Compound  Space group  Case  Theory  IP [eV]
Bi2(SO4)3  #148  (01-12) face, O-terminated, with O, O, O and 2 S beneath, from the bulk band edges  HSE  8.65
Pb6CdTeO10  #20  (0 1 1) face, terminated by O (out of CdO), with 2 Pb (out of Pb2O2), 2 O (out of Pb2O2), PbO, Cd (out of CdO) and O beneath, from the bulk band edges  HSE  5.99
chalcopyrite In0.5Ga0.5P  -  (0 0 1) face, terminated by a half-occupied layer of InGa, with 2 P beneath, from the bulk band edges  r²SCAN  4.64
C6H16Ag2Cl4N2  #14  (0 0 1) face, Cl-terminated, with H beneath, from the bulk band edges  r²SCAN+rVV10  6.55